With transition-state theory on r2SCAN+rVV10 (no better than guessing on published processes), we obtain for the initial uptake of (cyclopentadienyl)trimethoxohafnium with no inhibitor on uncovered Cu(111) compared with hydroxyl-covered monoclinic ZrO2(-111), bridging OH density 4.5 nm⁻² (precursor pressure of 10 Pa) (remark: this method missed its lab check on sticking probabilities; first steps on ideal surfaces, not a film's selectivity; the limits are for a further step that takes 1 s or no time; this approach missed its lab check on selectivity; uptake on ZrO2 may be too high) a lower bound on log10 of the ratio of uptake rates, Cu(111) to ZrO2, at 150 °C of -1.7, a lower bound on log10 of the ratio of uptake rates, Cu(111) to ZrO2, at 250 °C of -5.2, a lower bound on log10 of the ratio of uptake rates, Cu(111) to ZrO2, at 350 °C of -6.6, an upper limit of log10 of the uptake rate on Cu(111) over that on ZrO2 at 150 °C of -0.2, an upper limit of log10 of the uptake rate on Cu(111) over that on ZrO2 at 250 °C of -1.4 and an upper limit of log10 of the uptake rate on Cu(111) over that on ZrO2 at 350 °C of -2.4.